(111) surface of germanium with every outermost atom terminated by a single hydrogen atom, etch step (*Ge)GeH2Cl + HF(g) + H2O(g) → *GeH + GeH2ClF(g) + H2O(g) (HF breaking the last Ge-Ge back bond, with H2O as the proton's relay), 1.25 nm² cell
functional: r2SCAN+rVV10
zero-point correction to the activation barrier (from the adsorbed state): 0.01 eV
zero-point correction to the transition-state energy (relative to the separated reactants): 0.16 eV
zero-point correction to the co-adsorption energy of both molecules before reaction: 0.15 eV
zero-point correction to the reaction energy (from the separated reactants to the separated products): 0.00 eV

SiO2(101) surface in the α-cristobalite phase with a silanol number of 4.9 OH/nm² (single silanols), etch step (*O)ZrF3 + HF(g) → *OH + ZrF4(g) (HF breaking the last Zr-O back bond; once the site has reacted with 2 HF; Zr in place of the reacting Si atom; the site also has a dative bond to *OH), 1.63 nm² cell
functional: r2SCAN+rVV10
remark: the saddle may be that of another motion
zero-point correction to the activation barrier (from the adsorbed state): 0.01 eV
zero-point correction to the transition-state energy (relative to the separated reactants): 0.09 eV